First-principles data

When the reaction AsH2C(CH3)3(g) → AsHC(CH3)3* + H* (dissociative adsorption; AsHC(CH3)3 goes to the In atom and H to the As atom) at two bonded surface atoms (bare In and bare As) on clean InAs (110) facet (in-plane supercell area 1.57 nm²) is calculated with transition-state theory on r2SCAN+rVV10 (remark: this method missed its lab check on barriers), the log10 of the rate constant of crossing the barrier in s⁻¹ (from the adsorbed state, 400 °C) is 4.2, the log10 of the rate constant of crossing the barrier in s⁻¹ (from the adsorbed state, 550 °C) is 5.7 and the log10 of the rate constant of crossing the barrier in s⁻¹ (from the adsorbed state, 700 °C) is 6.9. When the reaction Mo(PhMe)2(g) + chd(g) → Mo(s) + cyclo[CH2CH2CH2CH2CHCH](g) + 7/3 C6H6(g) (chd: 1,3-cyclohexadiene) is calculated with r2SCAN+rVV10//rev-vdW-DF2 (remark: this method missed its lab check, putting depositions too far uphill), the electronic reaction energy is -1.61 eV, the reaction free energy with each gas at 1 bar (200 °C) is -2.46 eV, the reaction free energy with each gas at 1 bar (300 °C) is -2.63 eV and the reaction free energy with each gas at 1 bar (400 °C) is -2.80 eV. We ran harmonic transition-state theory on rev-vdW-DF2 on the reaction Ir(CH2CHCH2)3* → Ir(CH2CHCH2)2* + CH2CHCH2* on Ir(111) precovered with 7.4 O per nm² (1.61 nm² cell) (remark: this method missed its lab check on clean surfaces' barriers; any barrier to entering the layer is left out; may be too fast, as any rise to the separated fragments isn't counted) and found that its log10 of the reaction probability per collision from the gas (300 °C, if the layer doesn't block it) is 0.0. When a Zn atom (bonded to 4 O; 3.87 Å from the defect) at an O vacancy (charge +2; the missing O was bonded to 1 Ga and 2 Zn; nearest metals Zn at 1.8 Å, Ga at 1.9 Å, Zn at 2.2 Å, Ga at 3.1 Å and Zn at 3.4 Å) in a-GaZnO (Ga:Zn = 1:2) is calculated with LAK on r2SCAN geometries (remark: such values missed their lab check; a learned potential made the glass; includes a lasting rearrangement of the glass), the quadrupole coupling C_Q of ⁶⁷Zn is 20.9 MHz. When H$_3$PO$_4$(aq) + Si(OH)$_2$(CF$_3$)(OSiH$_3$)(aq) → Si(OH)$_2$(CF$_3$)(OP(O)(OH)$_2$)(aq) + SiH$_3$(OH)(aq) (1 M undissociated species in pure water, implicit solvent only) is calculated with ωB97M-V/SMD//B3LYP-D4 (remark: checked against only a few measurements), the Gibbs energy of reaction at 25 °C is 19.3 kJ/mol and the electronic energy of reaction is 13.5 kJ/mol. When Si$_3$H$_8$(ads) on TiSi$_2$(111) (C54 phase, Si-terminated, precovered with C$_6$H$_6$ at 1.7 × 10¹⁴ cm⁻²) (slab cell with a surface area of 1.82 nm²) is calculated with rev-vdW-DF2 (remark: a pose with a barely broken bond is lower; an adsorbed state may be short-lived; it may split as it lands), the shortest bond from adsorbate H to surface Ti is 2.04 Å, the longest Si-H bond length within the adsorbate is 1.53 Å and the Si-Si bond length within the adsorbate is 2.36 Å. We ran HSE06 ΔSCF on r2SCAN geometries on Ga-site Zr paired with the O self-interstitial in β-Ga$_2$O$_3$ (C2/m) (charge -1, on the Ga site with 6 O at 1.94 to 2.07 Å, atom: Ga with 5 O at 1.89 to 1.91 Å, 1.9 Å from the defect) (remark: such values missed their lab check, which had only other elements) and found that its core-level Ga 2p binding-energy shift (relative to the same site in the perfect crystal) is -0.96 eV and its core-level Ga 2p binding-energy shift (relative to the mean over Ga's sites in the perfect crystal) is -0.92 eV. We ran r²SCAN on a freestanding 0.22 nm (0001) film of Re (P6$_3$/mmc) (1-atomic-layer slab, [1$\bar{1}$00] transport direction, 300 K) (remark: not checked against measurements; the relaxation wasn't fully converged; magnetic here, unlike the bulk, perhaps spuriously) and found that its ballistic conductance per width is 9.04 G₀/nm, its ballistic conductance per cross-sectional area is 3.14 ×10¹⁵ S/m², its ratio to the bulk's ballistic conductance per area is 2.82, its ratio to the bulk's conductivity (at the same constant relaxation time) is 4.38 and its share of the ballistic conductance in the majority spin channel is 47 %. We ran rev-vdW-DF2 on CH$_3$OH on PF$_3$/Ru(0001) at a precoverage of 2.9 PF$_3$/nm² (slab cell with a surface area of 1.02 nm²) and found that its net Bader charge on the adsorbate is 0.07 e, its work function change on adsorption is -0.54 eV and its highest harmonic wavenumber of the adsorbate is 3571 cm-1. When randomly placed Zn atoms on Al sites in Al3Sc (Pm-3m) (12.0 per 100 lattice sites, or 16% of the Al sites) is calculated with PBEsol, the shortest distance from Zn to the nearest Zn is 2.82 Å, the shortest distance from Zn to the nearest Sc is 2.85 Å, the shortest distance from Zn to the nearest Al is 2.79 Å, the shortest distance from Sc to the nearest Sc is 4.01 Å, the shortest distance from Sc to the nearest Al is 2.83 Å and the shortest distance from Al to the nearest Al is 2.82 Å. When As on Si's site next to Mg on Si's site in 4H-SiC (P63mc) (4H polytype, charge +1, spin 1, on the hexagonal site of Si and the quasi-cubic site of Si, about Cs symmetry, nucleus: C with 3 Si at 1.85 to 1.86 Å and 1 Mg at 2.13 Å, with the most spin) is calculated with DD-PBE0 on HSE06 geometries, the isotropic ¹³C hyperfine coupling a is 17.1 MHz, the axial ¹³C hyperfine coupling b (A∥ = a + 2b) is 21.9 MHz and the net spin on the atom (in its Voronoi cell) is 0.464 electrons. We ran r2SCAN+rVV10 on the removal of one surface atom as GeCl(g) on Ge(111), with one Cl on each top Ge atom, after adsorbing 0.8 O per nm² (1.25 nm² cell) (remark: not checked against measurements; a rebuilt layer, which a real surface needn't reach; an upper bound) and found that its removal energy (at the easiest site found, with any ligands taken from the surface) is 3.75 eV. We ran HSE06 on r2SCAN geometries on an O atom (of a hydroxyl; neighbours Ga at 1.98 Å (which has 5 O), Zn at 2.08 Å (5 O), Zn at 2.25 Å (5 O); H at 0.983 Å; 0.98 Å from the defect) at interstitial H (charge +1; as a hydroxyl; nearest metals Zn at 2.5 Å, Ga at 2.5 Å, Zn at 2.5 Å, Zn at 2.6 Å and Ga at 2.8 Å) in a-GaZnO (Ga:Zn = 1:1) (remark: such values missed their lab check; a learned potential made the glass; includes a lasting rearrangement of the glass) and found that its quadrupole coupling C_Q of ¹⁷O is -5.19 MHz and its field-gradient asymmetry η is 0.66. We ran r²SCAN on interstitial P in Ru2Al3 (I4/mmm) (most stable site, P next to 2 Al and 4 Ru) and found that its shortest P-Al distance is 2.18 Å, its shortest P-Ru distance is 2.23 Å and its distance of P from the nearest ideal Al site is 1.54 Å. When an added N atom (bonded to 1 Ti at 1.77 Å and 1 Ta at 1.88 Å with an angle of 169°; 2.0 Å into the amorphous Ta2O5 from the electrode's outer plane) at N on O's site (2.0 Å into the amorphous Ta2O5 from the electrode's outer plane) in a stack of TiN(001)/a-Ta$_2$O$_5$/TiN(001) (+5.2 O/nm²) is calculated with r2SCAN ΔSCF (remark: atoms' shifts narrowly missed their lab check; one small model of the interface), the core-level N 1s binding energy (from the Fermi level, calibrated to one measured line) is 395.31 eV and the core-level N 1s binding-energy shift (relative to the mean line inside the electrode without the defect) is -1.96 eV. We ran rev-vdW-DF2 on the band of the O-H stretch of OH bonded to La (2 modes per cell) at the reacting site before the step La-O-H* + Hf(NMe2)4 → La-O-Hf(NMe2)3* + HNMe2 (earlier: LaCp3 binds at O-H and loses Cp as CpH, then H2O replaces the grafted group's Cp with OH, releasing CpH (twice)) on SiO$_2$(101) (α-cristobalite, 4.9 single silanols/nm²) (1.6 nm² per periodic cell) (remark: not checked against measurements; other bonds also changed, which the equation doesn't show) and found that its infrared intensity (per cell, field normal to the surface) is 49 km/mol. We ran r²SCAN on an O atom (neighbours Zn at 1.90 Å (which has 4 O), Zn at 1.95 Å (4 O), Zn at 1.95 Å (3 O), Zn at 2.11 Å (4 O); 3.54 Å from the defect) at an O vacancy (charge +1; the missing O was bonded to 4 Zn; nearest metals Zn at 1.8 Å, Zn at 2.1 Å, Zn at 3.1 Å, Zn at 3.2 Å and In at 3.4 Å) in amorphous In-Ga-Zn oxide (In:Ga:Zn = 1:1:4) (remark: a learned potential made the glass; it may ionize in a larger cell; this form is never the stable one in HSE06) and found that its net s spin on the atom (in its PAW sphere) is 0.005 electrons and its net p spin on the atom (in its PAW sphere) is 0.045 electrons. When Ga-site Er in zinc-blende GaSb (charge-neutral defect, Er relaxed from the lattice site to an interstitial-like position next to a vacancy) is calculated with PBEsol (remark: from a small supercell, whose images affect the defect strongly; the host's gap nearly or wholly closes in this functional), the stretching force constant between Er and Ga (the 3 nearest Ga among the neighbors of Er and of its starting site) is 3.0 eV/Å², the stretching force constant between Er and Sb (the 3 nearest Sb among the neighbors of Er and of its starting site) is 4.1 eV/Å², the stretching force constant between Er and Sb (the 4th to 6th nearest Sb among the neighbors of Er and of its starting site) is 1.6 eV/Å² and the stretching force constant between Er and Sb (the 7th nearest Sb among the neighbors of Er and of its starting site) is 0.3 eV/Å². When the reaction Ga-O + CH3OH → Ga-OCH3 + H-O of one molecule with one Ga-O bond in glassy InGaZnO$_4$ (at one 1.91 Å bond between the attacked Ga (bonded to 5 O) and the leaving O (bonded to 2 Ga and 1 In, at 104° and 105° to the bond), selected for its low transition state) is calculated with PBE0-D3(BJ) on r2SCAN+rVV10 geometries (remark: barely checked against measurements; a learned potential made the glass; other bonds change too; probably about 0.2 eV too low, to judge by coupled cluster on molecules; the search is unsure in glasses with a metal), the transition-state energy (relative to the free gas and the empty glass) is 0.73 eV. We ran HSE06 on r2SCAN geometries on the metal atom (of those within 4 Å) whose 1s level changes most at an O vacancy (charge +2) in non-crystalline In–Ga–Zn oxide with [In]:[Ga]:[Zn] = 10:1:1 (remark: such values missed their lab check, which had only other elements; a learned potential made the glass; some sites aren't minima in HSE06; some sites include a lasting rearrangement of the glass) and found that its size of the quadrupole coupling C_Q of ¹¹⁵In (mean over 26 sites where that is In) is 287 MHz, its size of the quadrupole coupling C_Q of ¹¹⁵In (lowest of 26 sites where that is In) is 68 MHz, its size of the quadrupole coupling C_Q of ¹¹⁵In (highest of 26 sites where that is In) is 578 MHz, its scatter (1σ) of the size of the quadrupole coupling C_Q of ¹¹⁵In (over 26 sites where that is In) is 120 MHz, its size of the quadrupole coupling C_Q of ¹¹⁵In (mean over the 5 sites where it's bonded to 4 O) is 414 MHz and its size of the quadrupole coupling C_Q of ¹¹⁵In (mean over the 19 sites where it's bonded to 5 O) is 270 MHz. We ran r2SCAN ΔSCF on r2SCAN+rVV10 geometries on a surface Ga atom (bonded to H and 3 N; 0.1 Å above the adsorbate-free surface's top heavy atom; one of 2 alike) beside reacted Si2H6 (split into H4Si2 (on N) and 2 × H (on Ga)) on bare GaN(10-10) (coverage 1.01 per nm²) (remark: its lab check passed, but had no case like this; its calibration, in a metal, may not carry over; other products may be lower) and found that its core-level Ga 2p3/2 binding energy (from the vacuum level of the adsorbate-free surface, calibrated to one measured line) is 1121.92 eV. We ran rev-vdW-DF2 on the reaction Cu(hfac)(cod)* → Cu(CF3C(O)CC(CF3)O)(cod)* + H* on Al-terminated θ-CuAl2(001) precovered with 1.6 hfac per nm² (1.83 nm² cell, cod: 1,5-cyclooctadiene, hfac: hexafluoroacetylacetonate) (remark: this method missed its lab check on clean surfaces' barriers; the surface itself rearranges; the layer rearranges into a higher form than its reference, and a lower one may exist) and found that its energy of the transition state relative to the gas-phase reactant is -0.34 eV. When a Ga dangling bond with three N back-bonds and added NH$_2$ near the Si$_3$N$_4$ interface on the polar faces of GaN (at a depth of 0.6 Å in GaN, measured from interface 1 between its Ga face (0001) and Si$_3$N$_4$) is calculated with HSE06 (remark: one site in one model; the site was built around H, so may be tight; a lower structure may be missing; the passivant also bonds to other atoms; its depth differs with its charge; not checked against measurements), the binding energy (positive if bound) relative to a free NH2 radical (charge 0 before and after) is 4.54 eV, the binding energy (positive if bound) relative to a free NH2 radical (Fermi level at the VBM of GaN) is 1.89 eV and the binding energy (positive if bound) relative to a free NH2 radical (Fermi level at mid-gap of GaN) is 3.49 eV. When an O atom (bonded to 1 Si at 1.59 Å and 1 Hf at 2.01 Å with an angle of 160°; 0.1 Å into the amorphous HfO2 from the SiO2/HfO2 interface nearest the channel's lower face) in a stack of HfO$_2$/SiO$_2$ on Si$_{0.5}$Ge$_{0.5}$(001) pseudomorphically strained to Si is calculated with HSE06 ΔSCF (remark: atoms' shifts narrowly missed their lab check; one small model of the interface; the alloy is an ordered stand-in; includes this model's interface dipole), the core-level O 1s binding-energy shift (relative to the mean line inside the amorphous SiO2 on the channel's upper face) is -1.01 eV. When Si$_2$Cl$_6$ adsorbed on Si-terminated PtSi(011) (axes b < a < c) precovered with 5.1 F per nm² (slab cell with a surface area of 1.58 nm²) is calculated with RPBE//rev-vdW-DF2 (remark: the same calculation in rev-vdW-DF2 missed its lab check on clean surfaces), the adsorption energy (negative if bound) is 0.33 eV and the change in adsorption energy from the clean surface (positive if weaker) is -0.01 eV. When S$_2$Sn (P$\bar{3}$m1) (1T, shear along [1$\bar{1}$00] on (0001), with the other stress components fully relaxed) is calculated with r2SCAN+rVV10 (remark: the indices depend on the axes' setting, which may be turned 180° about c from the usual one), the distance between the Sn-S neighbours that the load stretches most (at 0% shear strain) is 2.572 Å, the distance between the Sn-S neighbours that the load stretches most (at 1.4% shear strain) is 2.574 Å, the distance between the Sn-S neighbours that the load stretches most (at 3.5% shear strain) is 2.577 Å, the distance between the Sn-S neighbours that the load stretches most (at 5.2% shear strain) is 2.578 Å, the distance between the Sn-S neighbours that the load stretches most (at 6.1% shear strain) is 2.579 Å and the distance between the Sn-S neighbours that the load stretches most (at 7% shear strain) is 2.578 Å. We ran harmonic transition-state theory on rev-vdW-DF2 on SiH$_3$CH$_3$* → SiH$_2$CH$_3$* + H* on Ni/Si-terminated NiSi(111) with 1.9 acac per nm² (1.54 nm² cell, acac: acetylacetonate) (remark: this method missed its lab check on clean surfaces' barriers) and found that its log10 of the forward rate constant in s⁻¹ (200 °C) is 9.8, its log10 of the forward rate constant in s⁻¹ (300 °C) is 10.1, its log10 of the forward rate constant in s⁻¹ (400 °C) is 10.3, its log10 of the backward rate constant in s⁻¹ (300 °C, per site at unit coverages) is 2.5 and its log10 of the reaction probability per collision from the gas (300 °C, if the layer doesn't block it) is -2.0. We ran ωB97M-V/SMD//B3LYP-D4 on the aqueous cleavage of the Ti-N bond of Ti(NH2)3-NHTi(NH2)3 (a cluster model of a nitrogen-rich nitride of Ti) by HF with H3O⁺ (3 further explicit waters, etchant at 1 mol/L, its parts already together, a path on which the metal first binds the new group) (remark: this method missed its lab check; the metal has fewer neighbors than in many solids, so may react far more easily than its film; the metal may hold too few waters; ωB97M-V's barriers on metals are below measured ones; forms with a further bridge, which can be much lower, were left out) and found that its Gibbs energy barrier at 25 °C (largest rise from the reactants or any minimum reached first) is 50.0 kJ/mol and its log10 of the Eyring rate per bond in s⁻¹ (25 °C, 1 mol/L of preassociated etchant) is 4.0. We ran RPBE//rev-vdW-DF2 on the decomposition of surface-bound CH$_3$N(C)CH$_2$CH(CH$_3$)O to surface-bound CH$_3$N(C)CH$_2$C(CH$_3$)O and hydrogen adatom on Ni(111) and found that its activation barrier from the adsorbed reactant is 1.19 eV. We ran HSE06-D3(BJ)//r2SCAN+rVV10 on the etch step (*Si)(*SiH)2Si• + CH3Cl(g) → (*Si)(*SiH)2SiCl + CH3(g) (the dangling bond taking Cl from CH3Cl) on Si(110), with one H on each top Si atom (1.25 nm² cell) (remark: its k-points omit Γ, so the gap may be too wide) and found that its calculated gap of the thin slab with its surface states (before the step) is 1.57 eV, its highest occupied level of the slab (before the step, relative to vacuum) is -5.28 eV, its lowest unoccupied level of the slab (before the step, relative to vacuum) is -3.71 eV, its calculated gap of the thin slab with its surface states (at the transition state) is 1.42 eV, its calculated gap of the thin slab with its surface states (after the step, with any gaseous product gone) is 2.52 eV and its highest occupied level of the slab (after the step, with any gaseous product gone, relative to vacuum) is -5.72 eV. When the gas-phase insertion TiBr4 + GeH2 → Ti(GeH2Br)Br3 is calculated with ωB97M-V//ωB97X-D3(BJ) (remark: this method missed its lab check on transition metals' reaction enthalpies; the bond is only partly broken in the product), the reaction enthalpy at 298 K is -106.8 kJ/mol, the Gibbs energy of reaction at 100 °C and 1 bar is -53.0 kJ/mol, the Gibbs energy of reaction at 200 °C and 1 bar is -38.2 kJ/mol, the Gibbs energy of reaction at 300 °C and 1 bar is -23.4 kJ/mol and the Gibbs energy of reaction at 400 °C and 1 bar is -8.8 kJ/mol. We ran r²SCAN on an O vacancy with added NH near the interface of amorphous HfO2 on amorphous SiO2 (0.3 Å into the amorphous HfO2 from interface 1) (remark: one site in one model; this method missed its lab check) and found that its N-H bond length (charge state 0) is 1.017 Å, its harmonic N-H stretch wavenumber (charge state 0) is 3467 cm-1, its anharmonic N-H stretch wavenumber (charge state 0) is 3305 cm-1, its harmonic N-D stretch wavenumber (charge state 0) is 2533 cm-1 and its anharmonic N-D stretch wavenumber (charge state 0) is 2447 cm-1.